## the reaction acac* → CH3C(O)CHC(CH2)O* + H* on Al/Co-terminated CoAl(110), acac: acetylacetonate
optB88-vdW//rev-vdW-DF2 results
remark: not checked against measurements
surface reaction energy ΔE, each adsorbate in its own cell: -0.31 eV